DFT results

Mg$_{3}$Zn$_{2}$Cu [Cmmm, orthorhombic], on the lattice of Mg3Au2Cu
functional: r²SCAN
mean distance to the nearest neighbour: 2.764 Å
mean distance from the Zn site to its 14 nearest neighbours: 2.986 Å

YAl$_{3}$N$_{4}$ [I-42m, tetragonal], on the lattice of YGa3N4
functional: r²SCAN
mean distance to the nearest neighbour: 1.991 Å
mean distance from the Al site to its 4 nearest neighbours: 1.967 Å

BaAgAl$_{2}$Si [Imm2, orthorhombic], on the lattice of BaMgAl2Si
functional: r²SCAN
mean distance to the nearest neighbour: 2.842 Å
mean distance from the Ag site to its 4 nearest neighbours: 2.735 Å

Mn$_{3}$V$_{2}$O$_{8}$ [P-1, triclinic], on the lattice of Zn3V2O8
functional: r²SCAN
mean distance to the nearest neighbour: 1.785 Å
mean distance from the Mn site to its first shell of neighbours: 2.047 Å

Pd$_{9}$InSb$_{2}$ [P-3m1, trigonal], +6.75% shear strain between [0001] and [1-100]
functional: r²SCAN
mean distance to the nearest neighbour: 2.781 Å
shortest distance from Sb to its first shell of neighbours: 2.769 Å
longest distance from Sb to its first shell of neighbours: 3.018 Å

Ag$_{2}$PdS$_{2}$ [Cmc2$_{1}$, orthorhombic], on the lattice of Na2PdS2
functional: r²SCAN
mean distance to the nearest neighbour: 2.457 Å
mean distance from the Ag site to its first shell of neighbours: 2.874 Å

wurtzite GaN [P6$_{3}$mc, hexagonal], +4.5% shear strain between [1-100] and [11-20]
functional: HSE
mean distance to the nearest neighbour: 1.938 Å
shortest distance from N to its first shell of neighbours: 1.938 Å
longest distance from N to its first shell of neighbours: 1.955 Å

GaSCl [R3m, rhombohedral], on the lattice of AlSCl
functional: r²SCAN+D3(BJ)
mean distance to the nearest neighbour: 2.185 Å
mean distance from the Ga site to its 4 nearest neighbours: 2.263 Å

Mg$_{4}$Sb$_{2}$O [I4/mmm, tetragonal], on the lattice of Mg4Bi2O
functional: HSE
mean distance to the nearest neighbour: 2.427 Å
mean distance from the Sb site to its 9 nearest neighbours: 3.067 Å

Ta$_{5}$Mo [C2/m, monoclinic], on the lattice of V5Mo
functional: r²SCAN
mean distance to the nearest neighbour: 2.577 Å
mean distance from the Ta site to its first shell of neighbours: 2.700 Å

TiAs2O6F2 [P-3], on the lattice of TiP2O6F2
functional: HSE06+D3
mean distance to the nearest neighbour: 1.689 Å
mean distance from the As site to its 4 nearest neighbours: 1.667 Å

La$_{2}$CuSi$_{3}$ [P-6m2, hexagonal], on the lattice of La2AgSi3
functional: r²SCAN
mean distance to the nearest neighbour: 2.724 Å
mean distance from the Cu site to its 3 nearest neighbours: 2.460 Å

AgLa [Pm-3m, cubic], on the lattice of MgLa
functional: GGA-PBEsol
mean distance to the nearest neighbour: 3.382 Å
mean distance from the Ag site to its 8 nearest neighbours: 3.382 Å

Hf$_{2}$Ta$_{2}$CN$_{3}$ [Cmmm, orthorhombic], on the lattice of Hf2Zr2CN3
functional: r²SCAN
mean distance to the nearest neighbour: 2.229 Å
mean distance from the Ta site to its 6 nearest neighbours: 2.298 Å

ordered Mg$_{0.25}$Hg$_{0.75}$S [P3m1, trigonal], +6.75% shear strain between [1-100] and [0001]
functional: HSE
mean distance to the nearest neighbour: 2.522 Å
shortest distance from Mg to its first shell of neighbours: 2.466 Å
longest distance from Mg to its first shell of neighbours: 2.499 Å

Nb₂WCN₂ [Amm2], +3% [010]/[001] shear strain
functional: r²SCAN
mean distance to the nearest neighbour: 2.194 Å
shortest distance from C to its first shell of neighbours: 2.220 Å
longest distance from C to its first shell of neighbours: 2.249 Å